Calculations on Sc3Sn4Si (P-6) with GGA-PBEsol yield a density of states within about 0.4 eV of the Fermi level of 0.620 states/eV per atom.

With mBEEF, we obtain for Sc2Rh3Sn2 (Cm) a density of states within about 0.4 eV of the Fermi level of 0.401 states/eV per atom.

Calculations on Ir on the Au site (Ir(Au)) (next to 10 Au and 2 Sn) in Au5Sn (R32) (1-in-20 replacement) with BEEF-vdW (remark: doubtful) yield a density of states within about 0.4 eV of the Fermi level of 0.348 states/eV per atom.

Calculations on a neutral vacant Sn site (Va(Sn)) (site 3 of 3) in Sr2MgGa3Sn4 (C222) (30-atom host supercell) with r2SCAN meta-GGA yield a density of states within about 0.4 eV of the Fermi level of 0.380 states/eV per atom.

Calculations on a neutral vacant Pt site (Va(Pt)) in RuPtGa2 (P4/mmm) (32-atom host supercell) with GGA-PBEsol yield a density of states within about 0.4 eV of the Fermi level of 0.339 states/eV per atom.

With HSE06 hybrid DFT, we obtain for Fe substituting for Co in Co2AlSi2 (P-3m1) (1 in 18) a density of states within about 0.4 eV of the Fermi level of 0.267 states/eV per atom.

Calculations on Al on the B site (Al(B)) in Pt3B (P2221) (1-in-8 replacement) with r2SCAN meta-GGA yield a density of states within about 0.4 eV of the Fermi level of 0.455 states/eV per atom.

With GGA-PBEsol, we obtain for Nb7WCo16 (P-43m) a density of states within about 0.4 eV of the Fermi level of 1.531 states/eV per atom and a highest zone-centre vibration of the computed cell of 374.2 cm⁻¹.

Calculations on Mo on the Nb site (Mo(Nb)) (12-fold site) in Nb5Te4 (I4/m) (1-in-15 replacement) with r2SCAN meta-GGA (remark: doubtful: the cells may differ in a second way, such as a distortion that only some of them made, so their differences needn't come from the stated change) yield a density of states within about 0.4 eV of the Fermi level of 0.412 states/eV per atom.

With HSE06 hybrid DFT, we obtain for N substituting for C (site 3 of 5) in W2TiSi2C5 (R3m) (1 in 20) a density of states within about 0.4 eV of the Fermi level of 0.307 states/eV per atom.

Calculations on Ni substituting for Zn in La2FeZnC (P4/mmm) (1 in 6) with AM05 (remark: doubtful: the cells may be in different spin or electronic states, so their differences needn't come from the stated change) yield a density of states within about 0.4 eV of the Fermi level of 0.808 states/eV per atom.

Calculations on a neutral Sn antisite on the Au site (Sn(Au)) (next to 5 In and 3 Sb) in Au4In3Sn3Sb2 (Cm) (36-atom host supercell) with GGA-PBEsol yield a density of states within about 0.4 eV of the Fermi level of 0.424 states/eV per atom.

With GGA-PBEsol, we obtain for Sc5Co2As (Fmmm) a density of states within about 0.4 eV of the Fermi level of 1.021 states/eV per atom.

Calculations on Ga on the Al site (Ga(Al)) (site 1 of 3) in Sr2MgIn3Al4 (P-4m2) (1-in-16 replacement) with r2SCAN+rVV10 yield a density of states within about 0.4 eV of the Fermi level of 0.242 states/eV per atom.

Calculations on Ti2VMo5N4 (Pmm2) with OFR2 yield a density of states within about 0.4 eV of the Fermi level of 0.557 states/eV per atom.

With BLYP, we obtain for Y2Ir4RhB4 (Fmmm) (remark: doubtful: the average over energy may be far from the value at the Fermi level itself, and can even change the other way) a density of states within about 0.4 eV of the Fermi level of 0.280 states/eV per atom.